Calculated properties

HISS gives an O dangling bond (backed by one Si) with added F near the interface of SiO2 on Si(001) (model 2) (3.8 Å deep in a-SiO₂, measured from interface 2) (remark: one site in one model; shallow levels aren't counted; a lower structure may be missing; the passivant doesn't stay bonded at the defect; the defect moves or rebonds away from this site; its depth differs with its charge) a charge state of lowest formation energy over the whole Si band gap of -1 e.

HSE06 predicts that phosphorus on the silicon site near the Si₄O₅N₂/silicon(001) interface (7.7 Å on the silicon side of interface no. 1) (remark: one site in one model; shallow levels aren't counted) has a charge state of lowest formation energy over the whole Si band gap of 1 e.

r2SCAN gives a Si dangling bond (backed by two Si and one O) with B in place of the Si near the interface of HfO2/SiO2 on Si(001) (0.5 Å into the Si from interface 4, the lower (001) face of Si against SiO2) (remark: one site in one model; shallow levels aren't counted) a charge state of lowest formation energy over the whole Si band gap of 0.00 e.

r2SCAN gives interstitial O near the interface of Hf₀.₅Zr₀.₅O₂/SiO₂ on Si(001) (0.3 Å into the amorphous Hf0.5Zr0.5O2 from interface 2, the first interface of SiO2 with Hf0.5Zr0.5O2, bonded to 1 Hf + 1 O + 1 Zr at charge 0, bonded to 1 Si + 1 Zr at charge -2) (remark: one site in one model; shallow levels aren't counted; the defect moves or rebonds away from this site) a charge state of lowest formation energy over the whole Si band gap of -2 e.